Computed values

| compound | space group | case | method | distance from the Au atom to its nearest neighbour, S (charge +1) [Å] | displacement of the Au atom from the lattice site (charge +1) [Å] | distance from the Au atom to its nearest neighbour, S (charge 0) [Å] | displacement of the Au atom from the lattice site (charge 0) [Å] | distance from the Au atom to its nearest neighbour, S (charge -1) [Å] | displacement of the Au atom from the lattice site (charge -1) [Å] |
|---|---|---|---|---|---|---|---|---|---|
| 1T-HfS2 | P-3m1 | Au on Hf's site | r2SCAN+rVV10 | 2.46 | 0.02 | 2.44 | 0.00 | 2.41 | 0.00 |